Calculations on Y₅Ru₄Sn in P4/mmm with r2SCAN yield a number of 5p electrons per tin atom in filled states of 2.8 and a band center ε_5p − EF of occupied Sn states of -2.52 eV.
Calculations on FrCdCmSe₃ in Cmcm with HSE06 yield a calculated minimum vertical gap between the valence and conduction bands of 2.88 eV and a calculated band gap with SOC of 2.69 eV.